B_Se in zinc(II) selenide was studied in HSE06, where its E_ZPL (electron capture, initial charge 0) equals 1.29 eV, its reorganisation energy λ for electron capture by a centre of charge 0 equals 1.24 eV, its mean energy of the phonons coupled to electron capture by a center of charge 0 equals 16 meV, its lower limit on the Huang–Rhys factor for electron capture by a center of charge 0 equals 78.8 and its classical energy barrier to non-radiative electron capture by the defect in charge state 0 equals 0.00 eV.